First-principles data

Crystal & Symmetry & Functional & Rigidity modulus [GPa] & Elastic modulus (E) [GPa] \\
\hline
NaScB$_4$ & P6/mmm & DFT (r2SCAN) & 88 & 212 \\
NiO(OH) & Pnma & r2SCAN+U & 73 & 183 \\
BaCu2TiTe4 & P3121 & DFT (r2SCAN) & 15 & 41 \\
Sr$_3$Au$_2$Al$_2$O$_5$ & I2$_1$3 & DFT (r2SCAN) & 36 & 95 \\
CaW6O12 & R-3 & DFT (r2SCAN) & 74 & 183 \\
La$_3$TiN$_4$F & I4/mcm & DFT (r2SCAN) & 60 & 156 \\
RbK₂Na₆Bi₃ intermetallic & P3̄m1 & r2SCAN+rVV10 & 14 & 34 \\
CaTa$_4$O$_{11}$ & P6$_3$22 & DFT (r2SCAN) & 57 & 155 \\